DFT results

## Y2Ni6B, (111)-oriented film, thickness: approx. 9 Å, indexing: ordered cell, substitution: Er for outermost Y
PBEsol results
net magnetic moment μ: 0.30 μB per atom

## Co3NiO8 (space group R-3m)
r2SCAN results
net magnetic moment μ: 0.25 μB per atom